compound, symmetry, theory, result
KTl2CrF6, Fm-3m, r2SCAN+U, net spin moment 0.30 μB/atom
MnKP2Se7, P1, r2SCAN+rVV10, calculated band gap of the insulating spin channel 1.44 eV
GaMnSr2Te5, Cmc2_1, r2SCAN+rVV10, C11 67.2 GPa; C12 18.7 GPa; C13 17.5 GPa; C22 38.8 GPa; C23 19.1 GPa; C33 40.7 GPa
yttrium fluoroselenide, P4/nmm, DFT (r2SCAN), formation energy from the elements -3.19 eV/atom
Pb3Zr5As, P6_3/mcm, DFT (r2SCAN), elastic shear modulus 66.4 GPa; Young's modulus 166 GPa; transverse contraction ratio 0.25; crystal density 9.56 g cm⁻³; bulk modulus 108 GPa; universal anisotropy 0.04
La2Pt3AgSn4, P-4m2, DFT (r2SCAN), average Bader volume of La 23.4 Å^3; average Bader volume of Pt 26.4 Å^3; average Bader volume of Ag 20.8 Å^3; average Bader volume of Sn 20.9 Å^3
vivianite-type Mg3(PO4)2·8H2O, -, hybrid DFT (HSE06), calculated energy band gap 7.08 eV
CuCo2FeN, P4/mmm, DFT (r2SCAN), "volume dependence of the magnetic moment, ∂ln m/∂ln V 0.82; bulk modulus 196 GPa"